Calculated properties

Formula & Symmetry & Case & Theory & Remark & Surface energy γ [J m-2] \\
\hline
(001) CeThCN surface & P4/mmm & - & DFT (r2SCAN) & - & 0.92 \\
Te3Se & C2/m & (111) surface & r2SCAN+rVV10 & - & 0.24 \\
Nb3Ir & Pm-3n & (211) surface & r2SCAN+rVV10 & - & 3.13 \\
(100) Mg$_{2}$CdZn$_{2}$Se$_{5}$ surface & I$\bar{4}$m2 & - & r2SCAN+rVV10 & - & 0.56 \\
(110) YRhO$_{3}$ surface & Pnma & - & DFT (PBEsol) & - & 1.89 \\
(110) Hf$_{3}$Sn surface & P4$_{2}$/n & - & r2SCAN+rVV10 & - & 1.57 \\
(01$\bar{1}$2) Y$_{2}$(SO$_{4}$)$_{3}$ surface & R$\bar{3}$c & - & DFT (r2SCAN) & - & 0.47 \\
HfAl4C4 & P-3m1 & (0001) surface & DFT-LDA & - & 1.31 \\
(10$\bar{1}$) Ti$_{6}$N$_{5}$ surface & C2/m & - & DFT (r2SCAN) & - & 1.69 \\
(10$\bar{1}$4) PbSnSe$_{2}$ surface & R$\bar{3}$m & - & RPBE & - & 0.08 \\
ScNb2Si2 & P4/mbm & (211) surface & DFT (r2SCAN) & - & 2.22 \\
(001) LiAlTiO$_{4}$ surface & P4$_{3}$22 & - & DFT (r2SCAN) & may be polar & 1.47 \\